{"compound": "methylated amorphous SiO2 as a model for SiOCH, with 2.8 Si–CH3 nm⁻² and 1.4 OH nm⁻²", "system": "reaction [C2H3O2]* + Ru(dmpd)2 → dmpd* + [C2H3O2]Ru(dmpd) (Ru(dmpd)2 = bis(2,4-dimethylpentadienyl)ruthenium) at a full inhibitor layer of acetic acid (bound by AcOH + OH* → C2H3O2* + H2O; 0.7 per nm²), 1.45 nm² slab cell, gas phase at 10 Pa", "method": "transition-state theory on r2SCAN+rVV10", "remark": "not checked against measurements; a higher saddle may lie on the way; a spectator ligand has slipped on or left its metal; from a constrained structure, not a true saddle; one patch of a glass that a learned potential made; the slab may have a lower form; with estimated vibrations", "log10 A (s⁻¹), reaction from the adsorbed state, 250 °C": 14.4, "base-10 logarithm of the unimolecular rate constant from the adsorbed state in s⁻¹ at 250 °C": -20.9}
{"compound": "TiN(111) with a full monolayer of O at the next-layer N lattice sites and 1/3 ML H bonded to O", "system": "reaction O-H* + HfCpCl3 → O-HfCl3* + CpH (HfCpCl3 = trichloro(cyclopentadienyl)hafnium), 0.93 nm² slab cell, gas phase at 10 Pa", "method": "transition-state theory on r2SCAN+rVV10", "remark": "this method missed its lab check on sticking probabilities; with estimated vibrations", "log10 A (s⁻¹), reaction from the adsorbed state, 250 °C": 12.0, "base-10 logarithm of the unimolecular rate constant from the adsorbed state in s⁻¹ at 250 °C": 3.6}
{"compound": "bare Ru(0001)", "system": "reaction BuNH2 → C4H10N* + H* (by N-H scission; BuNH2 = butylamine), 1.01 nm² cell, gas at 10 Pa", "method": "transition-state theory on r2SCAN+rVV10", "remark": "this method missed its lab check on sticking probabilities; with estimated vibrations", "log10 A (s⁻¹), reaction from the adsorbed state, 250 °C": 12.8, "base-10 logarithm of the unimolecular rate constant from the adsorbed state in s⁻¹ at 250 °C": 2.0}
{"compound": "clean (111) surface of copper", "system": "reaction Mo(MeCp)(CO)2(NO) → Mo(MeCp)(CO)2* + NO* (Mo(MeCp)(CO)2(NO) = dicarbonyl(methylcyclopentadienyl)(nitrosyl)molybdenum), 0.88 nm² slab cell, gas phase at 10 Pa", "method": "transition-state theory on r2SCAN+rVV10", "remark": "this method missed its lab check on sticking probabilities; a structure isn't fully relaxed", "log10 A (s⁻¹), reaction from the adsorbed state, 250 °C": 12.5, "base-10 logarithm of the unimolecular rate constant from the adsorbed state in s⁻¹ at 250 °C": 8.0}
{"compound": "a-Si3N4 with 4.3 NH2/nm² and 4.3 NH/nm²", "system": "reaction N-H* + Ru(C6H6)(chd) → N-Ru(chd)(C6H6·H)* (Ru(C6H6)(chd) = (benzene)(1,3-cyclohexadiene)ruthenium), 1.16 nm² slab cell, gas phase at 10 Pa", "method": "transition-state theory on r2SCAN+rVV10", "remark": "this method missed its lab check on sticking probabilities; a lower path may exist; its edge-sharing tetrahedra may be unusually reactive; one patch of a glass that a learned potential made; the slab has a lower form; with estimated vibrations", "log10 A (s⁻¹), reaction from the adsorbed state, 250 °C": 13.3, "base-10 logarithm of the unimolecular rate constant from the adsorbed state in s⁻¹ at 250 °C": -4.2}
{"compound": "Si0.5Ge0.5(100)-(2×1) slab with one Cl adsorbed on each atom of the surface dimers", "system": "reaction SiH2Cl2 → SiH2Cl* + Cl* (opening one of the surface's Si-Ge bonds), 1.22 nm² slab cell, gas phase at 10 Pa", "method": "transition-state theory on r2SCAN+rVV10", "remark": "this method missed its lab check on sticking probabilities; a lower path may exist; one random arrangement of the alloy; with estimated vibrations", "log10 A (s⁻¹), reaction from the adsorbed state, 250 °C": 11.4, "base-10 logarithm of the unimolecular rate constant from the adsorbed state in s⁻¹ at 250 °C": -11.4}
{"compound": "clean (110) surface of tungsten", "system": "reaction [CH2O]* + HfCp2Me2 → Me* + [CH2O]Hf(C5H5)2Me* (HfCp2Me2 = bis(cyclopentadienyl)dimethylhafnium) at a full inhibitor layer of trimethoxy(propyl)silane (bound by Si(nPr)(OMe)3 → SiC5H13O2* + CH2O* + ½ H2; 2.0 per nm²), 1.48 nm² slab cell, gas phase at 10 Pa", "method": "transition-state theory on r2SCAN+rVV10", "remark": "not checked against measurements; an unconfirmed saddle; with estimated vibrations", "log10 A (s⁻¹), reaction from the adsorbed state, 250 °C": 10.0, "base-10 logarithm of the unimolecular rate constant from the adsorbed state in s⁻¹ at 250 °C": -1.4}
{"compound": "OH-terminated amorphous TiO2 (4.1 OH nm⁻²)", "system": "reaction O-[C3H9Si]* + Ru(EtCp)2 → O-Ru(EtCp)* + [C3H9Si]EtCp (Ru(EtCp)2 = bis(ethylcyclopentadienyl)ruthenium) at a full inhibitor layer of (dimethylamino)trimethylsilane (bound by SiMe3(NMe2) + H* → SiC3H9* + C2H7N; 3.4 per nm²), less one molecule per cell,, 1.46 nm² slab cell, gas phase at 10 Pa", "method": "transition-state theory on r2SCAN+rVV10", "remark": "not checked against measurements; one patch of a glass that a learned potential made; with estimated vibrations", "log10 A (s⁻¹), reaction from the adsorbed state, 250 °C": 12.7, "base-10 logarithm of the unimolecular rate constant from the adsorbed state in s⁻¹ at 250 °C": -26.3}
{"compound": "amorphous Al2O3 with 7.2 OH per nm²", "system": "reaction SnCl4 → SnCl3* + Cl*, 1.11 nm² cell, gas at 10 Pa", "method": "transition-state theory on r2SCAN+rVV10", "remark": "this method missed its lab check on sticking probabilities; one patch of a glass that a learned potential made; other bonds change too; the slab has a lower form; with estimated vibrations", "log10 A (s⁻¹), reaction from the adsorbed state, 250 °C": 11.5, "base-10 logarithm of the unimolecular rate constant from the adsorbed state in s⁻¹ at 250 °C": 6.2}
{"compound": "hydroxylated monoclinic ZrO2(-111), with 4.5 bridging OH per nm²", "system": "reaction butanal → butanal* (bound by its C and its O), 1.33 nm² cell, gas at 10 Pa", "method": "transition-state theory on r2SCAN+rVV10", "remark": "this method missed its lab check on sticking probabilities; includes a rearrangement of the surface; with estimated vibrations", "log10 A (s⁻¹), reaction from the adsorbed state, 250 °C": 11.8, "base-10 logarithm of the unimolecular rate constant from the adsorbed state in s⁻¹ at 250 °C": 11.1}
{"compound": "clean (0001) surface of cobalt", "system": "reaction Ru(EtCp)2 → C14H17Ru* + H* (by C-H scission; Ru(EtCp)2 = bis(ethylcyclopentadienyl)ruthenium) at a full inhibitor layer of (dimethylamino)trimethylsilane (bound by SiMe3(NMe2) → SiC5H14N* + ½ H2; 2.0 per nm²), less one molecule per cell,, 1.47 nm² slab cell, gas phase at 10 Pa", "method": "transition-state theory on r2SCAN+rVV10", "remark": "not checked against measurements; the top may be a constrained point on the way into the layer; with estimated vibrations", "log10 A (s⁻¹), reaction from the adsorbed state, 250 °C": 13.1, "base-10 logarithm of the unimolecular rate constant from the adsorbed state in s⁻¹ at 250 °C": 3.3}
{"compound": "clean (110) surface of molybdenum", "system": "reaction [C4H7O]* + Mo(CO)6 → [C4H7O]Mo(CO)5* + CO at a full inhibitor layer of butanal (bound by butanal → C4H7O* + ½ H2; 5.9 per nm²), less one molecule per cell,, 1.54 nm² slab cell, gas phase at 10 Pa", "method": "transition-state theory on r2SCAN+rVV10", "remark": "not checked against measurements; a higher saddle may lie on the way; an unconfirmed saddle; with estimated vibrations", "log10 A (s⁻¹), reaction from the adsorbed state, 250 °C": 9.0, "base-10 logarithm of the unimolecular rate constant from the adsorbed state in s⁻¹ at 250 °C": -16.3}